DFT results

Task: estimate the SCAN+rVV10 result for NbPtSeSn2Te7 (Pm, monoclinic).
Answer: volume per atom 28.8 Å3/atom